First-principles data

Co3MnNi3Pt in Amm2, +1% equibiaxial strain in (010) by DFT (PBEsol) -> volume per atom 11.4 Å³/atom
As3Ti2Y in I4/mmm by DFT (PBEsol) -> formation enthalpy -1.00 eV per atom
C2FeSc in Amm2, -0.8% equibiaxial strain in (001) by DFT-LDA (remark: doubtful: differences from other cells or methods may come from unequal k-meshes, smearings or other settings) -> MAE per atom (> 0 for easy axis) -0.003 meV atom⁻¹, magnetocrystalline anisotropy constant K (K > 0 for an easy axis) -0.044 MJ/m³
BCaMg2N3 in I4/mmm by HSE06 hybrid DFT -> calculated E_gap 1.41 eV
O6Sb2Sn in C2/c by SOGGA11 -> formation enthalpy -0.94 eV per atom
UPb in I41/amd by r2SCAN meta-GGA -> density of electronic states g(E) within roughly 0.2 eV on either side of the Fermi level 2.502 states/eV per atom, ⟨v_F⟩ 1.563 10⁵ m/s, spin polarisation of the electronic states near the Fermi level 74.17 %, largest local magnetic moment (spin contribution) 2.712 μ_B
Ag3C6CdKN6 in P312, +1.5% equibiaxial strain in (0001) by MS1 -> calculated E_gap 2.85 eV
C8H6S2 in P2_1/c by CAM-B3LYP -> calculated E_g^dir 6.329 eV